{"formula": "Pb3ZrTi2O9", "sg": "Pm", "xc": "HSE06", "calculated band gap [eV]": 3.31}
{"formula": "Nb2FeNiS2", "sg": "Pm", "xc": "PBEsol", "remark": "doubtful", "calculated band gap [eV]": 0.00}
{"formula": "CrFe3O6", "sg": "R3", "case": "-2% biaxial strain in the (0001) plane", "xc": "PBEsol", "calculated band gap [eV]": 0.27}
{"formula": "rhombohedral Al4C3", "case": "-1.5% biaxial strain in the (0001) plane", "xc": "HSE06", "calculated band gap [eV]": 2.14, "expt.": "unstrained Al4C3 (R-3m): band gap = 3.0 eV (approximate value)"}